With r²SCAN+rVV10+SOC, we obtain for a sheet of HfSnPtS6 [P312] (1 layer) a cleavage energy of 0.25 J m-2. Calculations on an isolated sheet of Sn2PtS4Se2 [No. 8] (1 layer thick) with rVV10 yield a cleavage energy of 0.39 J m-2. With HSE06+D3, we obtain for a sheet of In5GaTeSe5 [Cm] (1 layer) a cleavage energy of 0.18 J m-2. Calculations on an isolated sheet of BaSeS [No. 63] (2 monolayers) with HSE06+D3 yield a cleavage energy of 0.25 J m-2. With r²SCAN+D4, we obtain for an isolated sheet of Ga2Te5 [No. 12] (2 monolayers) a cleavage energy of 0.27 J m-2. Calculations on an isolated sheet of MgPt3O8 [No. 166] (2 monolayers) with DFT-LDA yield a cleavage energy of 0.23 J m-2. Calculations on an isolated sheet of HfSbSe4 [No. 12] (4 monolayers) with r²SCAN+D3(BJ) yield a cleavage energy of 0.34 J m-2. Calculations on an isolated sheet of LiCN4H2O [No. 2] (2 monolayers) with r²SCAN+D4 yield a cleavage energy of 0.67 J m-2. With r²SCAN+D3(BJ), we obtain for an isolated sheet of CaS2C2O6F6 [No. 148] (1 layer thick) a cleavage energy of 0.10 J m-2. Calculations on an isolated sheet of GeSbTe3 [No. 148] (1 layer thick) with rVV10 yield a cleavage energy of 0.39 J m-2. Calculations on an isolated sheet of KOsOCl4 [No. 12] (1 layer thick) with rVV10 yield a cleavage energy of 0.29 J m-2. Calculations on a sheet of Ag2TcI6 [R-3] (1 layer) with rVV10 yield a cleavage energy of 0.39 J m-2.